First-principles data

Compound	System	Functional	Remark	Result
Sb_5 cluster on β-Si3N4(10-10) with 4.5 NH2 and 4.5 NH groups per nm²	lowest-energy isomer identified, without surface reaction	GGA-PBEsol	the same calculation in r2SCAN+rVV10 missed its lab check	binding energy per atom relative to isolated adatoms (positive = bound) 1.96 eV; reaction energy for cluster(N) → cluster(N−1) + isolated adatom, all adsorbed 1.29 eV; energy released per atom on forming the adsorbed cluster from free gas-phase atoms (positive if exothermic) 2.52 eV; dissociation energy into adsorbed 3-atom and 2-atom clusters 1.42 eV
Fe_3 cluster supported on bare rutile TiO2(110)	lowest-energy isomer identified, without surface reaction	rev-vdW-DF2	the same calculation in r2SCAN+rVV10 missed its lab check; depends on the slab's thickness	binding energy per atom relative to isolated adatoms (positive = bound) 0.33 eV; reaction energy for cluster(N) → cluster(N−1) + isolated adatom, all adsorbed 0.83 eV; formation energy per atom with respect to bulk metal 1.82 eV; energy released per atom on forming the adsorbed cluster from free gas-phase atoms (positive if exothermic) 3.22 eV